1. stannite SnCdCu2S4 [I-42m, tetragonal], +1.2% strain applied along the [001] axis: DFT (r2SCAN) strain averaged over the two transverse directions -0.460 %
2. In2CCl2 [P-3m1, trigonal]: DFT (r2SCAN) (remark: without LO-TO splitting) maximum zone-center phonon frequency (no LO-TO splitting) 475 1/cm